DFT results

Compound & Space group & Method & States at the Fermi level [per eV per atom] \\
\hline
tetragonal IrMgBa & P4/nmm & DFT (r2SCAN) & 0.53 \\
monoclinic PaCrTl$_2$S$_4$ & P2/m & DFT (r2SCAN) & 0.27 \\
Sr3In8Ge3 & Immm & DFT (r2SCAN) & 0.39 \\
Pd4Pt3Ag2 & C2/m & DFT (r2SCAN) & 1.31 \\
WPd12Sn3 & P4/mmm & DFT (r2SCAN) & 0.33 \\
CaYRh6B4 & Pmmm & DFT (r2SCAN) & 0.36 \\
LaYAuZn & P4mm & DFT (r2SCAN) & 0.59 \\
tetragonal ZnSr$_3$Ba$_4$ & P4/mmm & DFT (r2SCAN) & 0.71 \\
triclinic YbNaP$_2$S$_6$ & P$\bar{1}$ & r2SCAN+rVV10 & 0.52 \\
orthorhombic GaLa$_4$Si$_3$ & Pmm2 & DFT (r2SCAN) & 0.50 \\
hexagonal GaCu$_4$Ca & P$\bar{6}$m2 & DFT (r2SCAN) & 0.34 \\
Ti3Pd4In & Pmma & DFT (r2SCAN) & 0.66 \\